the gas-phase dissociation WOCl4(NCMe)⁻ (in loosely held pieces) → WOCl4⁻ + MeCN, NCMe: acetonitrile
functional: ωB97M-V//ωB97X-D3(BJ)
remark: not checked against measurements
dissociation energy D_0: 0.45 eV

(101) surface of α-cristobalite SiO2 with 4.9 Q³ silanols/nm², band of the O-H stretch of OH bonded to Si (2 modes per cell) at the reacting site before the step O-H* + HfCp(NMe2)3 → O-Hf(C5H5)(NMe2)2* + HNMe2, 1.6 nm² cell
functional: r²SCAN+rVV10
mean internuclear distance r of the bonds taking part in the stretch: 0.964 Å
k∥ (Cartesian, interatomic, along the bond): 48.9 eV/Å²

orthorhombic Ta3B4 in Immm, r2SCAN structure, axes a < b < c
functional: DFT-PBEsol
Sharvin conductance per unit area through the (001) plane: 0.623 ×10¹⁵ S/m²
Sharvin conductance per unit area through the (100) plane: 0.814 ×10¹⁵ S/m²
Sharvin conductance per unit area through the (010) plane: 0.728 ×10¹⁵ S/m²
Sharvin conductance per unit area through the (110) plane: 0.732 ×10¹⁵ S/m²
Sharvin conductance per unit area through the (101) plane: 0.807 ×10¹⁵ S/m²
Sharvin conductance per unit area through the (011) plane: 0.723 ×10¹⁵ S/m²

SiH(CH3)3 on Ru(0001)
functional: optB88-vdW//rev-vdW-DF2
remark: the same calculation in rev-vdW-DF2 missed its lab check
E_ads (negative if bound): -0.51 eV
E_form (ref. CH4(g), SiH4(g), H2(g)): 0.17 eV

monoclinic zirconium(IV) oxide, N atom occupying an O lattice site, charge +2, spin 1/2, on the O site with 3 Zr at a mean 2.09 Å, about C1 symmetry, nucleus: Zr with 6 O at 2.06 to 2.27 Å and 1 N at 2.26 Å, 2.26 Å from the atom with the most spin
functional: r²SCAN on HSE06 geometries
remark: the isotropic part is numerically unsure by about 3 MHz; the isotropic part lacks core polarization; in a test radical the isotropic part was over 25% off the all-electron value
isotropic ⁹¹Zr HFCC: 9.97 MHz

atomic F adsorbed on fluorinated hexagonal La2O3(0001), with 15.0 F per nm², coverage 0.83 per nm²
functional: r²SCAN+rVV10
remark: one of several forms of this termination; the surface is metastable, as it has a lower form; a bond of the surface opens
net QTAIM charge of the adsorbate: -0.80 e
adsorption-induced change in vacuum level, ΔE_vac: -0.11 eV
adsorbate spin magnetic moment from Hirshfeld partitioning (absolute value): 0.00 μB

one O2 molecule on free-standing monolayer 1H-WS2 with two S vacancies, one in each face and as close as they can be, dissociated and chemisorbed
functional: HSE06-D3(BJ) on r²SCAN+rVV10 geometries
remark: one such state, which may not be the lowest
calculated E_LUMO − E_HOMO at Γ (79 sheet atoms per periodic cell): 2.23 eV

amorphous InGaZnO4 generated with a cooling rate of 270 K/ps, O atom (bonded to 2 In and 1 Ga; 2.99 Å from the defect) at interstitial H (charge -1; as H on metal; nearest metals In at 1.9 Å, In at 1.9 Å, Zn at 2.9 Å, Ga at 3.1 Å and Zn at 3.7 Å)
functional: DFT-r2SCAN
remark: not checked against measurements; a learned potential made the glass; usually not the lowest form at this charge; without the cell's charged background, about 0.2 eV higher per unit of positive charge; with the core hole its sign may differ
initial-state O 1s core-level binding energy shift relative to the O average in the defect-free film: 0.04 eV
initial-state oxygen 1s core-electron binding energy minus that of the same atom without the defect: -0.17 eV